SevenNet-l3i5 (machine-learned potential) run on In5N3As2 (space group No. 139) finished: ΔEf = 0.42 eV atom⁻¹
DFT-r2SCAN run on Ni2GeSe4 (space group No. 227) finished: ΔEf = -0.25 eV atom⁻¹
DFT (LDA) run on strontium barium sulfide (Sr4BaS5) (space group No. 139) finished: ΔEf = -2.29 eV atom⁻¹
revTPSS run on Ca4SnGeS6 (space group C2/m) (remark: doubtful: it includes the strain energy of another functional's geometry) finished: ΔEf = -1.61 eV atom⁻¹
DFT-HSE06 run on double perovskite Sr2AlTaO6 finished: ΔEf = -3.21 eV atom⁻¹
DFT-PBEsol run on lead niobium oxide (Pb3Nb2O8) (space group No. 166) finished: ΔEf = -1.96 eV atom⁻¹
PET-OMat-S (machine-learned potential) run on tantalum titanium nitride (TaTiN) (space group No. 129) finished: ΔEf = -0.83 eV atom⁻¹
DFT-PBEsol run on cobalt platinum zirconium silicide (CoPtZrSi2) (space group No. 22) finished: ΔEf = -0.91 eV atom⁻¹
DFT (LDA) run on CuHg2GaSe3S (space group Cm) (remark: doubtful: it includes the strain energy of another functional's geometry) finished: ΔEf = -0.33 eV atom⁻¹
AM05 run on Ir-Hg-Ga compound Ir2HgGa (space group No. 131) (remark: doubtful: it includes the strain energy of another functional's geometry) finished: ΔEf = 0.14 eV atom⁻¹
DFT-PBEsol run on Li2Nb2Se3S (space group No. 156) finished: ΔEf = -1.21 eV atom⁻¹
PET-OMat-S (machine-learned potential) run on Ta-Rh-Al compound TaRh2Al5 (space group No. 139) finished: ΔEf = -0.64 eV atom⁻¹